Calculated properties

Q: What does PW6B95-D3(BJ)//ωB97X-D3(BJ) give for the bimolecular gas-phase abstraction step Br + SiH2Cl2 → SiHCl2 + HBr (remark: the same calculation in ωB97M-V missed its lab check on activation energies; the saddle lies below the separated products)?
A: The ΔH‡ (298 K, doublet path, vs. separated reactants) is 9.4 kJ mol⁻¹.